First-principles data

* gaseous GeF2(OH)2, name: difluorodihydroxygermane: binary-encounter-Bethe (BEB) theory on G0W0 levels//ωB97X-D3(BJ) (remark: not checked against measurements) 15 eV total electron ionisation (EI) cross-section 0.187 Å², 20 eV total electron ionisation (EI) cross-section 1.54 Å², 30 eV total electron ionisation (EI) cross-section 4.24 Å², 50 eV total electron ionisation (EI) cross-section 7.09 Å², 70 eV total electron ionisation (EI) cross-section 8.20 Å², 100 eV total electron ionisation (EI) cross-section 8.60 Å²
* gaseous BFCl2, name: dichlorofluoroborane: binary-encounter-Bethe (BEB) theory on G0W0 levels//ωB97X-D3(BJ) (remark: not checked against measurements) 15 eV total electron ionisation (EI) cross-section 0.669 Å², 20 eV total electron ionisation (EI) cross-section 2.52 Å², 30 eV total electron ionisation (EI) cross-section 5.47 Å², 50 eV total electron ionisation (EI) cross-section 8.12 Å², 70 eV total electron ionisation (EI) cross-section 8.80 Å², 100 eV total electron ionisation (EI) cross-section 8.71 Å²